Computed values

* wurtzite CdS: r²SCAN theoretical density 4.72 g/cm^3, formation energy with respect to competing phases -416 meV atom⁻¹, E_coh 2.82 eV per atom [experiment: density = 4.82 g/cm³ (300 K), cohesive energy = 2.85 eV per atom (Born-Haber cycle)]